Calculated properties

| formula | case | theory | remark | result |
|---|---|---|---|---|
| hydroxylated α-cristobalite SiO2(101) (single silanols, 4.9 OH/nm²) | In atom (in C6H19HfInN3O2; bonded to 2 O and N, and to 2 O of the surface) of the adsorbed product of the step In-O-H* + Hf(NMe2)4 → In-O-Hf(NMe2)3* + HNMe2 (earlier: InMe3 binds at O-H and loses Me as CH4, then H2O replaces the grafted group's Me with OH, releasing CH4 (twice)), adsorbate coverage of 0.61 per nm² | PBEsol ΔSCF on r2SCAN+rVV10 geometries | not checked against measurements; the product may have lower forms | core-level In 3d5/2 binding-energy shift (relative to In bonded to 3 C in gaseous InMe3) 0.24 eV |
| clean Ru(0001) surface | In atom (in C2H6In; bonded to 2 C, and to 3 Ru of the surface) of the adsorbed product of the step InMe3 → InMe2* + Me*, adsorbate coverage of 0.99 per nm² | r2SCAN ΔSCF on r2SCAN+rVV10 geometries | not checked against measurements; the product may have lower forms | core-level In 3d5/2 binding-energy shift (relative to In bonded to 3 C in gaseous InMe3, after adding the adsorbate-free surface's work function) -2.02 eV; initial-state part of the In 3d5/2 shift (relative to In bonded to 3 C in gaseous InMe3, after adding the adsorbate-free surface's work function) 0.94 eV; final-state (screening) part of the In 3d5/2 shift (relative to In bonded to 3 C in gaseous InMe3, after adding the adsorbate-free surface's work function) -2.96 eV |
| (2×2)-O_fcc/Ir(111) at θ_O = 0.25 | In atom (in CH3In; bonded to C, and to 3 Ir of the surface) of reacted InMe3 (split into CH3In (on Ir) and 2 × CH3 (on Ir)), adsorbate coverage of 0.98 per nm² | RPBE ΔSCF on r2SCAN+rVV10 geometries | not checked against measurements; other products may be lower | core-level In 3d5/2 binding-energy shift (relative to In bonded to 3 C in gaseous InMe3, after adding the adsorbate-free surface's work function) -0.75 eV |
| gaseous isopropoxodimethylindium (InMe2(OiPr)) | In atom (bonded to O and 2 C), isolated gas-phase molecule | r2SCAN ΔSCF on r2SCAN+rVV10 geometries | its lab check passed, but lacked some of these elements | core-level In 3d5/2 binding-energy shift (relative to In bonded to 3 C in gaseous InMe3) 0.22 eV; initial-state part of the In 3d5/2 shift (relative to In bonded to 3 C in gaseous InMe3) 0.26 eV; final-state (screening) part of the In 3d5/2 shift (relative to In bonded to 3 C in gaseous InMe3) -0.04 eV |
| Si(111), with one Cl on each top Si atom | In atom (in C2H6In; bonded to 2 C, and to Cl of the surface) of reacted InMe3 (split into C2H6ClIn (with Cl from the slab, with no bond to the surface) and CH3 (on Si)), coverage 0.87 per nm² | HSE06 ΔSCF on r2SCAN+rVV10 geometries | not checked against measurements; other products may be lower | core-level In 3d5/2 binding-energy shift (relative to In bonded to 3 C in gaseous InMe3) -0.26 eV |
| a-InGaZnO4 (6.9 OH/nm²) | In atom (in C5H8InO3; bonded to 3 O, and to 2 O of the surface) of the adsorbed product of the step O-In(acac)2* + H2O → O-In(OH)(acac)* + Hacac (earlier: In(acac)3 binds at O-H and loses acac as Hacac), adsorbate coverage of 0.86 per nm² | r2SCAN ΔSCF on r2SCAN+rVV10 geometries | not checked against measurements; one small patch, and a learned potential made the glass; the surface is metastable, as it has a lower form; the product may have lower forms | core-level In 3d5/2 binding-energy shift (relative to In bonded to 6 O in gaseous In(acac)3) -0.15 eV; initial-state part of the In 3d5/2 shift (relative to In bonded to 6 O in gaseous In(acac)3) 0.68 eV; final-state (screening) part of the In 3d5/2 shift (relative to In bonded to 6 O in gaseous In(acac)3) -0.83 eV |
| bare AlN(10-10) surface | In atom (in CH3In; bonded to C, and to 2 N of the surface) of reacted InMe3 (split into CH3In (on N) and 2 × CH3 (on Al)), adsorbate coverage of 1.08 per nm² | HSE06 ΔSCF on r2SCAN+rVV10 geometries | not checked against measurements; other products may be lower | core-level In 3d5/2 binding-energy shift (relative to In bonded to 3 C in gaseous InMe3) -0.22 eV |
| C-type (bixbyite) In2O3(111) without adsorbates | surface In atom (bonded to 5 O, and to Cl of the adsorbate; 0.9 Å below the adsorbate-free surface's top heavy atom; one of 2 alike) beside reacted MoO2Cl2 (split into ClMoO2 (on In and O) and Cl (on In)), adsorbate coverage of 0.56 per nm² | r2SCAN ΔSCF on r2SCAN+rVV10 geometries | its lab check passed, but had no case like this; other products may be lower | core-level In 3d5/2 binding-energy shift (relative to the substrate's own line) 0.01 eV; initial-state part of the In 3d5/2 shift (relative to the substrate's own line) -0.09 eV; final-state (screening) part of the In 3d5/2 shift (relative to the substrate's own line) 0.10 eV |